{"formula": "PtCa2Ge2", "sg": "C2/m", "case": "neutral germanium on the platinum site, 30-atom simulation cell", "xc": "r2SCAN", "N(E) within ~0.4 eV of E_F [states/eV per atom]": 0.346}
{"formula": "CaMg8", "sg": "I4/mmm", "case": "Cd substituting for Mg (next to 1 Ca and 11 Mg), 1 in 24", "xc": "optPBE-vdW", "substitution energy E_sub [eV]": -0.31}
{"formula": "Y3Ru4Bi", "sg": "C2/m", "xc": "MS-B86bl", "mean atomic volume [Å³ per atom]": 19.1}
{"formula": "ZnAgMg2Ba", "sg": "I4mm", "xc": "r2SCAN+SOC", "mean atomic volume [Å³ per atom]": 26.3}
{"formula": "Cu3Au4", "sg": "I4/mmm", "xc": "optPBE-vdW", "calculated bandgap [eV]": 0.00}
{"formula": "Pd5Fe3", "sg": "Cmmm", "case": "neutral palladium vacancy (site 1 of 3), 32-atom simulation cell", "xc": "r2SCAN", "N(E) within ~0.4 eV of E_F [states/eV per atom]": 0.711, "spin polarisation in the vicinity of the Fermi level [%]": -62.02, "net spin magnetization integrated over the cell [μB]": 45.94, "largest single-site spin moment (m_max) [μB]": 3.477}
{"formula": "Pd3CoFe2", "sg": "P4/mmm", "xc": "BLYP+SOC", "calculated bandgap [eV]": 0.00}
{"formula": "Mo2W3Ta3", "sg": "Amm2", "case": "vanadium at the tantalum position (next to 2 Mo, 2 Ta and 4 W), 1 out of 12", "xc": "PBEsol", "N(E) within ~0.4 eV of E_F [states/eV per atom]": 0.568}
{"formula": "RhRu3Y2Si4", "sg": "P-4m2", "case": "neutral rhodium on the ruthenium site (site 3 of 3), relative to the pure elements, supercell of 30 atoms", "xc": "optPBE-vdW", "remark": "doubtful: it includes the strain energy of another functional's geometry", "E_f [eV]": -0.48}
{"formula": "Al5GaP2As4", "sg": "P3m1", "case": "neutral aluminum vacancy (site 4 of 5), relative to the pure elements, supercell of 48 atoms", "xc": "PET-OMat-S (machine-learned potential)", "E_f [eV]": 4.33}
{"formula": "NiPdF6(11-20) surface", "sg": "R-3", "case": "d_slab = 9.8 Å", "xc": "HISS", "ionisation energy [eV]": 10.99}
{"formula": "ScSbSe2Te", "sg": "P1", "xc": "r2SCAN+rVV10", "calculated largest E_g near the Fermi energy [eV]": 0.901, "calculated occupied-unoccupied gap [eV]": 0.901}
{"formula": "CsPdBr3", "sg": "C2/m", "xc": "PBEsol", "remark": "doubtful", "CBM effective mass [mₑ]": 2.37}
{"formula": "Si2C", "sg": "I-4m2", "case": "(100) surface, 8.1 Å film", "xc": "non-SCC DFTB (tight binding)", "γ_surf [J m-2]": 1.63}
{"formula": "Fr3As(0001) surface", "sg": "P63/mmc", "case": "d_slab = 11.3 Å", "xc": "r2SCAN+D3(BJ)+SOC", "N(E) within ~0.2 eV of E_F [states/eV per atom]": 0.702}
{"formula": "MnLi2Br2Cl2", "sg": "Pmm2", "xc": "r2SCAN", "elastic-constant Debye temperature T_D [K]": 248.1}
{"formula": "RhKRb2F6(1 1 0) surface", "sg": "Fm-3m", "case": "d_slab = 12.6 Å", "xc": "PBEsol", "ionisation energy [eV]": 4.32}
{"formula": "W3V3N4(1 1 0) surface", "sg": "P4mm", "case": "d_slab = 8.2 Å", "xc": "MS-B86bl", "remark": "doubtful: it includes the strain energy of another functional's geometry", "γ_surf [J m-2]": 1.72}
{"formula": "HgO (mercury oxide)", "sg": "C2/c", "case": "neutral oxygen vacancy, in the mercury-rich limit, using a cell of 36 atoms", "xc": "r2SCAN+D3(BJ)+SOC", "remark": "doubtful: it includes the strain energy of another functional's geometry", "E_f [eV]": 0.43}
{"formula": "InSb2Te4", "case": "neutral tellurium on the indium site in a sheet, 28-atom simulation cell", "xc": "MS0", "workfunction [eV]": 4.63}
{"formula": "ordered CoGe0.2Si0.8(1 1 0) surface", "sg": "P4/m", "case": "d_slab = 13.6 Å", "xc": "LDA", "N(E) within ~0.2 eV of E_F [states/eV per atom]": 0.461}
{"formula": "Zn3Be2SSe4(0 1 0) surface", "sg": "Cm", "case": "d_slab = 5.7 Å", "xc": "HSE06", "mean nearest-neighbour (NN) spacing [Å]": 2.219, "film thickness t from the outermost nuclear positions [Å]": 4.234, "min. internuclear distance [Å]": 2.023}
{"formula": "L12 trinickel aluminide", "case": "iron at the nickel position, 1 out of 24", "xc": "HSE06", "N(E) within ~0.4 eV of E_F [states/eV per atom]": 0.249, "spin polarisation in the vicinity of the Fermi level [%]": -5.03, "net spin magnetization integrated over the cell [μB]": 11.62, "largest single-site spin moment (m_max) [μB]": 3.107}
{"formula": "Nb3WSeTe7", "sg": "Cm", "case": "neutral Te interstitial, 36-atom cell, from the pure elements", "xc": "HSE06", "remark": "doubtful: it includes the strain energy of another functional's geometry", "E_f [eV]": 2.01}
{"formula": "Zn2HgCdS4", "sg": "I-4", "case": "neutral mercury vacancy, 32-atom simulation cell", "xc": "r2SCAN", "remark": "doubtful: the moment doesn't fit the electron count, so bands are partly filled on this k-mesh", "net spin magnetization integrated over the cell [μB]": 1.546, "largest single-site spin moment (m_max) [μB]": 0.224}
{"formula": "C49 zirconium disilicide", "case": "manganese at the silicon position (next to 2 Si and 6 Zr), 1 out of 36", "xc": "PET-OMat-S (machine-learned potential)", "substitution energy E_sub [eV]": 1.16}
{"formula": "Ag3BaSb2(1 0 0) surface", "sg": "C2/m", "case": "d_slab = 7.9 Å", "xc": "r2SCAN", "workfunction [eV]": 3.46}
{"formula": "SbP3", "sg": "R3", "xc": "PBEsol", "Voigt–Reuss–Hill shear modulus [GPa]": 17.86, "E_Hill [GPa]": 46.56, "c11 [GPa]": 72.37, "c12 [GPa]": 37.11, "c13 [GPa]": 27.49, "c33 [GPa]": 43.39}
{"formula": "Sb2Se3 (antimony(III) selenide)", "case": "isolated sheet", "xc": "HSE06@PBE", "calculated bandgap [eV]": 1.23}
{"formula": "Sn3Pt2", "sg": "P63/mmc", "xc": "TM", "N(E) within ~0.4 eV of E_F [states/eV per atom]": 0.324}
{"formula": "RuTaBaAs2", "sg": "I-4m2", "case": "germanium at the arsenic position, 1 out of 10", "xc": "PBEsol", "substitution energy E_sub [eV]": 0.64}
{"formula": "Au2Cu3", "sg": "R-3m", "xc": "WC", "N(E) within ~0.2 eV of E_F [states/eV per atom]": 0.302}